{"formula": "In2 Ta1 Ti1", "sg": "P4/mmm", "xc": "HISS", "V/N [Å^3/atom]": 18.9}
{"formula": "Cd1 O4 Zn3", "sg": "P-4m2", "case": "+1% axial strain along [001] at fixed cross-section", "xc": "MACE-MPA-0 (machine-learned potential)", "frequency of the lowest Γ-point optical mode (negative values denote imaginary frequencies) [cm⁻¹]": 66.92}
{"formula": "Cd3 Hg2 Se5", "sg": "R3m", "case": "(10-10) in-plane biaxial strain of +0.5%", "xc": "DFT (PBEsol)", "frequency of the lowest Γ-point optical mode (negative values denote imaginary frequencies) [cm⁻¹]": 18.28}
{"formula": "Be1 Cd1 Ge1 O4", "sg": "I-4", "xc": "MS0", "m_h* (harmonic average over directions) [mₑ]": 1.825}
{"formula": "S1 Se3 Sr4", "sg": "Pmmm", "xc": "DD-r2SCANH", "theoretical min. direct gap [eV]": 3.921}
{"formula": "Li2UO4", "sg": "I4/mmm", "xc": "BLYP", "orientationally averaged electronic relative permittivity ε_r,∞": 4.069, "directionally averaged long-wavelength refractive index": 2.017, "refractive index difference n_e − n_o": -0.293}
{"formula": "As1 Nb1", "sg": "R3m", "case": "constrained to the ZrAs lattice", "xc": "OFR2", "density of states within about 0.2 eV of the Fermi energy [states/eV per atom]": 1.058, "Fermi velocity averaged over the Fermi surface [10⁵ m/s]": 2.782}
{"formula": "InGaY4N6", "sg": "Cm", "xc": "evGW@r2SCAN", "theoretical bandgap [eV]": 2.07}
{"formula": "Ag1 Au1 Pt2", "sg": "P2/m", "case": "(001) in-plane biaxial strain of +1%", "xc": "r2SCAN meta-GGA", "V/N [Å^3/atom]": 16.3}
{"formula": "Cl6 Hf1 Li2", "sg": "R-3", "case": "-1% axial strain in the [11-20] direction", "xc": "r2SCAN+rVV10", "V/N [Å^3/atom]": 22.0}
{"formula": "Al2 Cd1 In2 O8 Zn1", "sg": "Cm", "xc": "DFT (PBEsol)", "bulk modulus K [GPa]": 159}
{"formula": "Al6 As5 P1", "sg": "C222", "xc": "OFR2", "m_h* (harmonic average over directions) [mₑ]": 0.275}
{"formula": "Ag2 Cu1 Te4 V1", "sg": "P-42m", "xc": "DFT (PBEsol)", "remark": "doubtful: the cell and its end members may not have kept one structure", "excess enthalpy over a mechanical mixture of P-43m Cu3VTe4 and P-43m Ag3VTe4 [meV per atom]": -4.905}
{"formula": "Au1 Cu1 N1 Ni2", "sg": "P4/mmm", "xc": "PET-OMat-S (machine-learned potential)", "bulk modulus K [GPa]": 185}
{"formula": "Sn1 Sr4 Te5", "sg": "I4/mmm", "case": "+0.75% axial strain in the [001] direction", "xc": "r2SCAN meta-GGA", "V/N [Å^3/atom]": 37.0}
{"formula": "MgNi3S4", "sg": "P-43m", "case": "+4.5% shear strain between [001] and [110]", "xc": "PET-OMat-S (machine-learned potential)", "remark": "without LO-TO splitting", "highest phonon wavenumber at q = 0 (without LO–TO splitting) [cm⁻¹]": 449}
{"formula": "Pb4Se3Te", "sg": "Pmmm", "xc": "r2SCAN meta-GGA", "lattice parameter along the a axis [Å]": 4.430, "lattice parameter b [Å]": 6.286, "lattice parameter c [Å]": 8.865, "theoretical density [g/cm³]": 8.027, "average nearest-neighbor distance ⟨d_NN⟩ [Å]": 3.102}
{"formula": "Ge1 Rb2 S4 Zn1", "sg": "I-42m", "xc": "r2SCAN meta-GGA", "frequency of the lowest Γ-point optical mode (negative values denote imaginary frequencies) [cm⁻¹]": 53.98}
{"formula": "Ag1 Cu1 Sn1", "sg": "P4/nmm", "xc": "r2SCAN meta-GGA", "300 K lattice-scattering resistivity in the basal plane [uOhm cm]": 8.257, "ρ_c (phonon-limited, 300 K) [uOhm cm]": 10.88, "electron-phonon coupling strength λ": 0.429, "electronic MFP λ_e (T = 300 K) [nm]": 11.50}
{"formula": "Ag2 Cd1 S4 Zr1", "sg": "I-42m", "xc": "HSE06 hybrid DFT", "V/N [Å^3/atom]": 24.9}
{"formula": "Al1 F6 Ni1", "sg": "R-3", "xc": "r2SCAN meta-GGA", "remark": "doubtful: two programs disagree under PBEsol", "theoretical density [g/cm³]": 3.800, "lattice parameter along the a axis [Å]": 4.863, "lattice parameter c [Å]": 12.78}
{"formula": "Hg2 S5 Zn3", "sg": "R3m", "xc": "PET-MAD-S 1.6 (machine-learned potential)", "frequency of the lowest Γ-point optical mode (negative values denote imaginary frequencies) [cm⁻¹]": 17.75, "mean phonon thermal conductivity κ_ph at a temperature of 300 K [W/(m·K)]": 1.065, "κ_L (⊥ c, 300 K) [W/(m·K)]": 1.445, "lattice thermal conductivity in the c direction at 300 K [W/(m·K)]": 0.306, "lattice thermal conductivity (κ_xx + κ_yy + κ_zz)/3 at 300 K with one isotope per element [W/(m·K)]": 1.087}
{"formula": "Al1 B2 In1 N4", "sg": "Pmm2", "xc": "PET-OMat-S (machine-learned potential)", "bulk modulus K [GPa]": 222}
{"formula": "In1 N1 Ti2", "sg": "R-3m", "xc": "OFR2", "V/N [Å^3/atom]": 14.2}